HSE06 gives Na2HfCl4Br2 (C2/m) a mean distance between the sodium site and the 12 closest atoms of 3.508 Å. PBEsol gives Na2GeBr3Cl2I (Cm) a mean distance between the sodium site and the 12 closest atoms of 3.612 Å.